Simulation summary

crystal, system, method, remark, result
gas-phase reaction GaH2F → GaHF + H, -, PBE0-D3(BJ), -, length of the Ga-H bond to the dissociating ligand before dissociation 1.540 Å; overall Wiberg-Mayer bond order between the leaving ligand and the rest of the complex 0.92; relaxed force constant of the dissociating bond 242 N/m; atoms-in-molecules (AIM) charge on the leaving ligand in the reactant -0.35 e; vertical electronic dissociation energy (unrelaxed fragments) 334 kJ/mol
Ga + Ta system (two neutral atoms in free space), "lab energies for Ga on stationary Ta, classical scattering off the repulsive wall of the lowest electronic state found", scalar-relativistic r2SCAN, not checked against measurements, Sn(E = 139 eV) 248 eV Å²; Sn(E = 416 eV) 476 eV Å²; Sn(E = 1385 eV) 906 eV Å²; Sn(E = 4156 eV) 1530 eV Å²